{"compound": "Fr2RbBiH2F4", "space_group": "I4/mmm, tetragonal", "method": "DFT-HSE06", "ρ [g cm⁻³]": 5.549, "avg. NN distance rNN [angstrom]": 2.541, "cell length a [angstrom]": 7.038, "unit-cell edge length c [angstrom]": 9.889, "avg. NN distance (F) [angstrom]": 2.273, "avg. NN distance (H) [angstrom]": 2.194}